First-principles data

CdZn3S3Se [R3m] | PBE+D3 | conduction-band effective mass 0.15 m_e
Cd1 Mg5 O6 [P2/m, #10] | GGA-PBE | conduction-band effective mass 0.31 m_e
Hf1 O5 W1 [Pmn2₁, #31], +1% biaxial strain in the (010) plane | RPBE | conduction-band effective mass 0.72 m_e
Al1 O3 Sc1 [R32, #155] | GGA-PBEsol (remark: doubtful) | conduction-band effective mass 1.82 m_e
ordered Al₀.₅In₀.₅GaO₃ [P3̄m1, #164], +1% biaxial strain in the (0001) plane | GLLB-SC | conduction-band effective mass 0.32 m_e
CdSn2ZnO4 [Pmm2] | GGA-PBEsol | conduction-band effective mass 0.41 m_e
BaSi2O5 [C2/m] | GGA-PBE | conduction-band effective mass 0.49 m_e
Hf1 Mo1 O5 [Pm, #6], +1.5% biaxial strain in the (001) plane | GGA-PBEsol (remark: doubtful) | conduction-band effective mass 1.05 m_e
Al1 As4 Ga5 P2 [R3, #146] | GGA-PBE | conduction-band effective mass 0.07 m_e
Y2Hf2O5Se2 [I4/mmm], at 4 GPa | r2SCAN+rVV10 | conduction-band effective mass 0.50 m_e
Cr1 P1 S4 [C2/m, #12] | LDA | conduction-band effective mass 1.26 m_e
ordered Na₀.₅Li₀.₅NbO₃ [R32, #155] | GGA-PBEsol (remark: doubtful) | conduction-band effective mass 0.58 m_e
N2 O3 Rb2 S1 Se2 [Pm, #6], -0.8% biaxial strain in the (001) plane | GGA-PBE (remark: doubtful) | conduction-band effective mass 1.21 m_e
ordered Ga₀.₇₅Al₀.₂₅As [P3m1, #156], at 2 GPa | LDA | conduction-band effective mass 0.08 m_e
ordered Sn₀.₅Si₀.₅O₂ [P2₁, #4], +2% biaxial strain in the (001) plane | GGA-PBEsol | conduction-band effective mass 0.60 m_e
Pb1 S3 Se3 Zn5 [P3m1, #156], on the lattice of CdZn5S3Se3 | GGA-PBE | conduction-band effective mass 0.83 m_e
ordered MoS₁.₅Se₀.₅ [P3m1, #156], -3% uniaxial strain along [0001], other dimensions held | PBE+D3(BJ) | conduction-band effective mass 0.55 m_e
SbBN2 [R3] | PBE+D3(BJ) | conduction-band effective mass 1.24 m_e
rock-salt CaSe [Fm3̄m, #225] | GGA-PBE | conduction-band effective mass 0.40 m_e
ordered Sc₀.₈In₀.₂N [R3̄m, #166] | GGA-PBEsol | conduction-band effective mass 0.36 m_e
ordered PbS₀.₂₅Se₀.₅Te₀.₂₅ [Pm, #6] | rev-vdW-DF2 (remark: doubtful: the gap is so narrow that the bands may be inverted) | conduction-band effective mass 0.21 m_e
ordered Mg₀.₂₅Zn₀.₇₅O [P3m1, #156], -2% biaxial strain in the (0001) plane | r²SCAN | conduction-band effective mass 0.25 m_e
Ca2SbTaO6 [I4/m] | GGA-PBE | conduction-band effective mass 0.57 m_e
Na2SbNbO6 [R-3] | r2SCAN+rVV10 | conduction-band effective mass 0.54 m_e